First-principles data

DFT (PBEsol) run on KCrP2O7 (space group C2), keeping the KCrAs2O7 lattice finished: average nearest-neighbor distance ⟨d_NN⟩ = 1.697 angstrom, mean distance d_avg of the 4 nearest atoms from the P site = 1.569 angstrom
DFT (PBEsol) run on SnSe2, 2D sheet, under an in-plane biaxial strain of +6% finished: average nearest-neighbor distance ⟨d_NN⟩ = 2.770 angstrom, geometric thickness (center to center of the outermost atoms) = 3.012 angstrom, d_min(Sn–first shell) = 2.770 angstrom, maximum distance from Sn to its first-shell neighbors = 2.770 angstrom
DFT (PBE) run on Zr2TiVC4 (space group Pmmm), +3% strain along [100], no Poisson relaxation finished: average nearest-neighbor distance ⟨d_NN⟩ = 2.240 angstrom, d_min(C–first shell) = 2.239 angstrom, maximum distance from C to its first-shell neighbors = 2.323 angstrom
DFT (PBE) run on Zr2S2SeTe, 2D sheet finished: average nearest-neighbor distance ⟨d_NN⟩ = 2.649 angstrom, geometric thickness (center to center of the outermost atoms) = 3.497 angstrom, cell length a = 3.684 angstrom, lattice parameter b = 6.396 angstrom, mean distance d_avg of the 6 nearest atoms from the Zr site = 2.712 angstrom
rev-vdW-DF2 run on PbZnS2 (space group R-3m), under biaxial strain of -4.5% in the (0001) plane, other dimensions fixed finished: average nearest-neighbor distance ⟨d_NN⟩ = 2.462 angstrom, d_min(Pb–first shell) = 2.650 angstrom, maximum distance from Pb to its first-shell neighbors = 2.650 angstrom
r2SCAN meta-GGA run on Ag2PbO2 (space group C2/c), -4.5% biaxial strain in the (001) plane, other dimensions held finished: average nearest-neighbor distance ⟨d_NN⟩ = 2.096 angstrom, d_min(Ag–first shell) = 2.059 angstrom, maximum distance from Ag to its first-shell neighbors = 2.078 angstrom
DFT (PBE) run on ScVC2 (space group R-3m), +1.5% biaxial strain in the (0001) plane, other dimensions held finished: average nearest-neighbor distance ⟨d_NN⟩ = 2.175 angstrom, d_min(V–first shell) = 2.135 angstrom, maximum distance from V to its first-shell neighbors = 2.135 angstrom
DFT (PBE) run on SnTe, 2D sheet finished: average nearest-neighbor distance ⟨d_NN⟩ = 2.933 angstrom, geometric thickness (center to center of the outermost atoms) = 3.173 angstrom, cell length a = 4.549 angstrom, lattice parameter b = 4.601 angstrom, mean distance d_avg of the 5 nearest atoms from the Te site = 3.184 angstrom